Relaxed structures from a DFT study of Ta at the coincidence interface of Ir(111) with Si-terminated 3C-SiC(111)

They can include metastable forms and reference structures, such as a clean host or a free molecule. Learned potentials proposed many of the starting structures, and made any amorphous part.

A slab (C36Ir72Si36Ta, net moment 3.8 μB), relaxed in r2SCAN with the first 30 atoms held:
145
Lattice="8.1561 4.7089 0 -8.1561 4.7089 0 0 0 34.1" pbc="T T F"
Si -2.704 1.57 14.015
Si -0.006 3.127 14.015
Si -2.704 4.686 14.015
Si 2.734 4.686 14.015
Si -5.423 6.279 14.015
Si 0.014 6.279 14.015
Si -2.725 7.836 14.015
Si 2.713 7.836 14.015
Si 0.015 9.395 14.015
C -1.805 3.128 14.529
C 3.633 3.128 14.529
C 0.914 7.837 14.529
C 0.914 1.558 14.646
C -4.523 4.697 14.616
C 0.914 4.697 14.616
C 6.351 4.697 14.616
C -1.805 6.267 14.646
C 3.633 6.267 14.646
Ir -0.451 0.755 16.574
Ir -4.536 3.142 16.574
Ir -1.805 3.128 16.617
Ir 0.901 3.142 16.574
Ir 3.633 3.128 16.617
Ir -5.864 5.487 16.574
Ir -3.17 5.464 16.574
Ir -0.426 5.486 16.574
Ir 2.267 5.464 16.574
Ir 5.011 5.486 16.574
Ir 0.914 7.837 16.617
Ir -1.818 7.851 16.574
Ta 3.633 3.128 4.777
Si 0.031 3.128 6.491
Si -2.723 4.718 6.492
Si 2.723 4.704 6.47
Si 5.433 6.247 6.492
Si -5.433 6.261 6.47
Si 0.005 6.264 6.513
Si -2.704 7.837 6.47
Si 2.73 7.837 6.512
Si 0.005 9.41 6.513
C -1.805 3.128 7.045
C 0.914 1.552 7.092
C 3.632 3.128 7.147
C -4.529 4.695 7.092
C 0.914 4.703 7.092
C 6.356 4.694 7.092
C -1.8 6.27 7.092
C 3.627 6.27 7.092
C 0.914 7.837 7.083
Si 0.915 1.559 8.996
Si -1.805 3.128 8.974
Si 3.633 3.128 8.989
Si -4.524 4.699 8.995
Si 0.915 4.697 8.995
Si 6.35 4.697 8.995
Si -1.806 6.268 8.996
Si 3.632 6.266 8.996
Si 0.914 7.837 8.994
C -0.901 1.562 9.595
C -3.612 3.128 9.595
C 1.822 3.128 9.606
C -6.337 4.695 9.602
C -0.901 4.693 9.595
C 4.538 4.696 9.606
C -3.619 6.269 9.605
C 1.818 6.269 9.602
C -0.896 7.837 9.602
Si -0.901 1.562 11.497
Si -3.613 3.128 11.497
Si 1.821 3.128 11.501
Si -6.336 4.697 11.501
Si -0.901 4.694 11.497
Si 4.539 4.697 11.501
Si -3.618 6.268 11.5
Si 1.819 6.268 11.501
Si -0.898 7.837 11.501
C 0.017 3.127 12.108
C -8.153 4.708 12.105
C -2.715 4.707 12.108
C 2.722 4.707 12.108
C -5.436 6.259 12.108
C 0.001 6.258 12.105
C 5.439 6.26 12.108
C -2.701 7.836 12.108
C 2.738 7.836 12.105
Ir -4.528 4.698 18.726
Ir 0.909 4.698 18.726
Ir 6.347 4.698 18.726
Ir -3.176 2.336 18.791
Ir -0.436 2.34 18.792
Ir 2.261 2.336 18.791
Ir -7.25 4.712 18.791
Ir -1.813 4.712 18.791
Ir 3.625 4.713 18.791
Ir -3.155 7.049 18.792
Ir -0.457 7.044 18.791
Ir 2.282 7.049 18.792
Ir -1.808 1.562 20.985
Ir 0.911 1.562 21.019
Ir -5.884 3.918 20.983
Ir -3.168 3.918 20.984
Ir -0.446 3.918 20.983
Ir 2.269 3.918 20.984
Ir 4.991 3.918 20.983
Ir -4.527 6.271 20.985
Ir -1.808 6.271 21.018
Ir 0.91 6.271 20.984
Ir 3.629 6.271 21.019
Ir -0.449 8.627 20.984
Ir -0.452 0.781 23.223
Ir -4.526 3.134 23.223
Ir -1.809 3.134 23.226
Ir 0.912 3.134 23.223
Ir 3.628 3.134 23.226
Ir -5.888 5.487 23.223
Ir -3.17 5.489 23.223
Ir -0.45 5.487 23.223
Ir 2.267 5.489 23.223
Ir 4.987 5.487 23.223
Ir -1.807 7.843 23.223
Ir 0.909 7.843 23.226
Ir -3.168 2.35 25.433
Ir -0.451 2.351 25.433
Ir 2.269 2.351 25.433
Ir -7.247 4.705 25.433
Ir -4.528 4.705 25.427
Ir -1.81 4.705 25.433
Ir 0.909 4.705 25.427
Ir 3.627 4.705 25.433
Ir 6.346 4.705 25.428
Ir -3.169 7.06 25.433
Ir -0.45 7.06 25.433
Ir 2.268 7.06 25.433
Ir -1.811 1.566 27.603
Ir 0.909 1.567 27.603
Ir -5.886 3.921 27.602
Ir -3.169 3.922 27.602
Ir -0.449 3.921 27.602
Ir 2.268 3.922 27.602
Ir 4.988 3.921 27.602
Ir -4.529 6.274 27.602
Ir -1.81 6.276 27.603
Ir 0.908 6.274 27.603
Ir 3.628 6.275 27.603
Ir -0.451 8.631 27.602
